Simulation summary

Q: What does PBEsol give for In on the Sn site in BiSn₂Ag in #11 (1/12 substitution)?
A: The N(E) within ~0.4 eV of E_F is 0.460 states/eV per atom.

Q: What does HSE06@PBE give for a two-dimensional structure of CdCl₂ in #166 (1 ML)?
A: The E_vac − E_CBM is 3.61 eV.

Q: What does r2SCAN+rVV10 give for the (110) Fe₄TaHf₃ surface in #123 (10.9 Å thick)?
A: The N(E) within ~0.2 eV of E_F is 0.642 states/eV per atom, the spin polarization near the Fermi level is -4.13 % and the maximum atom-resolved spin moment is 2.349 μ_B.

Q: What does r2SCAN give for the (010) SnCuScSe₂Te surface in #63 (13.4 Å thick)?
A: The theoretical band gap E_g is 0.17 eV.

Task: estimate the PBEsol result for the (010) Sc₃P surface in #62 (12.4 Å thick).
Answer: N(E) within ~0.2 eV of E_F 1.196 states/eV per atom

Q: What does WC give for the (101̄0) Sr₃P₂ surface in #164 (17.6 Å thick)?
A: The ionization potential (IP) is 3.49 eV.

Task: estimate the PBEsol result for In on the Sn site (site 6 of 7) in Sn₇GeSi₆ in #160 (1/21 substitution) (remark: doubtful: it relaxed to a cell whose proportions differ from the given one's by over 8%).
Answer: N(E) within ~0.4 eV of E_F 0.181 states/eV per atom

Task: estimate the HSE06 result for Cu substituting for Au in Ca2AuAg in Fm-3m (1 in 8).
Answer: substitution energy E_sub 1.43 eV

Q: What does MEAM (force field) give for Ni₁₀CoFe in #12?
A: The compression modulus is 187 GPa.

Task: estimate the r2SCAN result for PdNb₅TiTa in #71.
Answer: N(E) within ~0.4 eV of E_F 1.213 states/eV per atom and ΔH_mix relative to Ta₂Nb₅Pd (I4/mmm) and Ti₂Nb₅Pd (I4/mmm) 0.619 meV per atom

Task: estimate the r2SCAN result for Cr substituting for Ni in B2 NiAl in Pm-3m (12.5% Cr).
Answer: N(E) within ~0.4 eV of E_F 0.403 states/eV per atom, spin polarization near the Fermi level 7.58 %, cell spin magnetic moment 3.424 μ_B and maximum atom-resolved spin moment 2.958 μ_B

Q: What does rVV10 give for a two-dimensional structure of ZrSe₂ in #166 (1 ML)?
A: The conduction-band effective mass is 0.38 m_0.

Task: estimate the HSE06 result for Ga₂ZnO₄ spinel.
Answer: theoretical largest gap near E_F 4.414 eV and theoretical energy gap between occupied and unoccupied states 4.414 eV

Task: estimate the PET-OMat-S (machine-learned potential) result for SnCo₃Ta₂ in #194.
Answer: softest optical mode frequency at q = 0 (negative if unstable) 35.53 1/cm

Task: estimate the r2SCAN+rVV10 result for 6H-perovskite Ru₂Ba₃NaO₉ (remark: not the ground state).
Answer: theoretical largest gap near E_F 0.644 eV and theoretical energy gap between occupied and unoccupied states 0.000 eV

Task: estimate the r2SCAN result for the (112̄0) InAuAg₂ surface in #156 (4.5 Å thick).
Answer: theoretical band gap E_g 0.00 eV

Task: estimate the HISS result for Rb3RhH6 in Fm-3m.
Answer: theoretical minimum direct energy gap 5.200 eV

Task: estimate the HSE06 result for Cr on the Ga site in zinc-blende GaN (Cr doping level: 6.25%).
Answer: cell spin magnetic moment 3 μ_B and maximum atom-resolved spin moment 2.815 μ_B

Q: What does rev-vdW-DF2 give for the (100) surface of Pd2CuAl in I4/mmm (12.0 Å film) (remark: doubtful: it includes the strain energy of another functional's geometry)?
A: The γ_surf is 1.79 J/m².

Q: What does PBEsol give for ZnSr₂SeO₆ in #225?
A: The theoretical band gap E_g is 0.00 eV.

Q: What does r2SCAN+D3(BJ) give for Cd substituting for Hg in Ag2HgGeSe2Te2 in C2 (1 in 4) (remark: doubtful: it includes the strain energy of another functional's geometry)?
A: The substitution energy E_sub is -0.77 eV.

Q: What does r2SCAN give for Bi₄Sc₅Te in #87?
A: The lattice constant a is 9.472 angstrom, the lattice constant c is 5.992 angstrom, the mass density is 7.341 g/cm^3, the nearest-neighbor distance averaged over all atoms is 2.982 angstrom and the average bond length from Bi to its 6 closest atoms is 2.992 angstrom.

Task: estimate the HSE06 result for Cu2ZnSnS4 in I-42m.
Answer: theoretical largest gap near E_F 1.207 eV and theoretical energy gap between occupied and unoccupied states 1.207 eV

Q: What does r2SCAN+SOC give for a neutral In-site vacancy (next to 4 Sb) in Ga₃In₃PSb₅ in #25 (periodic cell with 24 atoms)?
A: The N(E) within ~0.4 eV of E_F is 0.323 states/eV per atom.